Simulation summary

crystal, space group, case, functional, remark, valence band maximum below the vacuum level [eV]
O3-CoNaO2, -, "(11-20) surface plane, 8.7 Å thick film", r2SCAN, "doubtful: the run may have ended in a false, metastable or unconverged electronic or spin state", 4.33
trigonal Sn2ZrS6, P-31m, "atomically thin sheet, 1-layer-thick film", mTASK, -, 7.33